DFT results

Li3AlB6C6 (P-31m) | r2SCAN+rVV10 | formation energy -0.27 eV/atom
RbLi2TaSi4O12 (C2) | r2SCAN | formation energy -2.92 eV/atom
MnNi8Zn3N3 (P4/mmm) | r2SCAN | formation energy -0.20 eV/atom
KSr4Hf3Ti2ON9 (P4/nmm) | r2SCAN | formation energy -1.72 eV/atom